rutile (TiO₂), Ga–vacancy defect pair (Ga_Ti–V_O), q = +1 by r²SCAN (remark: such values missed their lab check) → O 1s EB(defective) − EB(pristine) in the initial-state picture for an atom 1.9 Å from the defect centre 0.10 eV, initial-state O 1s core-level shift (CLS) in binding energy vs. pristine bulk, mean over 2 atoms 2.1 Å from the defect centre 0.01 eV, O 1s EB(defective) − EB(pristine) in the initial-state picture for an atom 2.3 Å from the defect centre -0.03 eV, oxygen 1s initial-state chemical shift in binding energy, referenced to the perfect lattice and averaged over the 4 atoms in the lower-valued of 2 distinct sets lying 3.0 Å from the centre of the defect -0.01 eV, O 1s BE(defective) − BE(pristine), initial state only, single atom, higher-valued of 2 kinds of site at 3.0 Å from the defect centre 0.02 eV, initial-state O 1s core-level shift (CLS) in binding energy vs. pristine bulk, mean over 2 atoms 3.7 Å from the defect centre 0.02 eV